Calculated properties

| crystal | system | functional | remark | smallest-magnitude principal value of the ²⁷Al hyperfine tensor [MHz] | principal ²⁷Al hyperfine coupling of second-largest magnitude [MHz] | principal ²⁷Al hyperfine coupling of largest magnitude [MHz] |
|---|---|---|---|---|---|---|
| theta-aluminium oxide | O vacancy defect, charge -1, spin 1/2, on the O site with 3 Al at a mean 1.79 Å, about Cs symmetry, nucleus: Al with 3 O at 1.81 to 1.88 Å and 1 Al at 2.46 Å, 3.04 Å from the atom with the most spin, mean of 2 alike | DFT-HSE06 | the isotropic part lacks core polarization | 137 | 144 | 210 |
| AlN (aluminium nitride) | pair made of a N vacancy defect and C on the N site, charge -1, spin 1/2, about Cs symmetry, nucleus: Al with 2 N at 1.90 Å and 1 C at 1.92 Å, 3.15 Å from the atom with the most spin | DFT-HSE06 | the isotropic part lacks core polarization | 166 | 166 | 202 |